Simulation summary

Q: What does BEEF-vdW give for SnSe2 (space group Pbca) (remark: doubtful)?
A: The compression modulus is 34 GPa.

Q: What does PBEsol give for hexagonal Pd2 Sb1 Zr1 (space group No. 194)?
A: The compression modulus is 156 GPa.

Q: What does SevenNet-0 (machine-learned potential) give for Ti3Ir (space group Immm)?
A: The compression modulus is 171 GPa.

Task: estimate the MACE-MPA-0 (machine-learned potential) result for trigonal N1 W2 (space group No. 162) (in the Cr2N lattice).
Answer: compression modulus 890 GPa

Q: What does r2SCAN give for CaZn2Ga (space group R-3m)?
A: The compression modulus is 52 GPa.

Task: estimate the MEAM (force field) result for orthorhombic Ni5 Pt7 (space group No. 25).
Answer: compression modulus 236 GPa

Task: estimate the PET-MAD-S 1.6 (machine-learned potential) result for orthorhombic Ag5 La4 Zn1 (space group No. 38).
Answer: compression modulus 53 GPa

Q: What does PET-OMat-S (machine-learned potential) give for tetragonal Mg1 Ni5 Sn1 (space group No. 123)?
A: The compression modulus is 130 GPa.

Task: estimate the r2SCAN result for LaCo12B6 (space group R-3m) (remark: doubtful).
Answer: compression modulus 213 GPa

Task: estimate the r2SCAN result for NaLiNb2S4 (space group P-3m1).
Answer: compression modulus 86 GPa

Task: estimate the MACE-MPA-0 (machine-learned potential) result for orthorhombic Li1 N1 O1 Si1 (space group No. 59).
Answer: compression modulus 153 GPa

Q: What does N12 give for KBaAs (space group P-62m)?
A: The compression modulus is 24 GPa.

Q: What does HSE06 give for trigonal C3 Nb2 Ta4 (space group No. 156)?
A: The compression modulus is 270 GPa.

Q: What does r2SCAN give for cubic ordered Cd0.25Hg0.75S (space group No. 215)?
A: The compression modulus is 59 GPa.

Task: estimate the PET-MAD-S 1.6 (machine-learned potential) result for orthorhombic Ir1 Zn3 Zr4 (space group No. 47) (remark: doubtful: it relaxed to a cell whose proportions differ from the given one's by over 8%).
Answer: compression modulus 119 GPa

Task: estimate the r2SCAN result for trigonal Be3 Cd3 Se1 Te5 (space group No. 156).
Answer: compression modulus 49 GPa

Task: estimate the MACE-MPA-0 (machine-learned potential) result for rhombohedral Ir2 Ti3 V3 (space group No. 155).
Answer: compression modulus 172 GPa

Q: What does PET-OMat-S (machine-learned potential) give for monoclinic Ag3 W5 (space group No. 12)?
A: The compression modulus is 205 GPa.

Q: What does PET-OMAD-S (machine-learned potential) give for rhombohedral Ge2 Pb3 Sn2 (space group No. 160)?
A: The compression modulus is 38 GPa.

Q: What does MACE-MPA-0 (machine-learned potential) give for orthorhombic Au5 In2 Ni1 (space group No. 25)?
A: The compression modulus is 110 GPa.

Task: estimate the SevenNet-0 (machine-learned potential) result for tetragonal Al2 B2 Fe1 (space group No. 127).
Answer: compression modulus 166 GPa

Task: estimate the SevenNet-0 (machine-learned potential) result for monoclinic F1 Li1 O2 Se1 (space group No. 11) (remark: doubtful: it relaxed to a cell whose proportions differ from the given one's by over 8%).
Answer: compression modulus 9 GPa

Q: What does MACE-MPA-0 (machine-learned potential) give for triclinic Ag1 Mn1 Pd4 (space group No. 2)?
A: The compression modulus is 135 GPa.

Q: What does r2SCAN give for KBaBi (space group P-62m)?
A: The compression modulus is 22 GPa.

Task: estimate the r2SCAN result for ZnSiPBi (space group Cc).
Answer: compression modulus 66 GPa

Q: What does rVV10 give for monoclinic C6H9N3Te2 (space group No. 4)?
A: The compression modulus is 10 GPa.

Task: estimate the LDA result for trigonal Ni1 Se2 (space group No. 164).
Answer: compression modulus 86 GPa

Q: What does SevenNet-l3i5 (machine-learned potential) give for hexagonal Au1 La1 Pb1 (space group No. 186)?
A: The compression modulus is 61 GPa.

Task: estimate the SevenNet-l3i5+D3(BJ) (machine-learned potential) result for monoclinic Ba1 F1 Sb1 Te2 (space group No. 14).
Answer: compression modulus 27 GPa

Task: estimate the SevenNet-l3i5 (machine-learned potential) result for Sr2Rh4CuSb3 (space group P-4m2).
Answer: compression modulus 92 GPa

Q: What does GFN1-xTB (tight binding) give for rutile TiO2 (space group No. 136)?
A: The compression modulus is 146 GPa.
In the lab, it shows a bulk modulus of 217.1 GPa (rutile, adiabatic).

Q: What does PET-OMAD-S (machine-learned potential) give for orthorhombic Al5 Au1 Mo1 Nb1 (space group No. 25)?
A: The compression modulus is 137 GPa.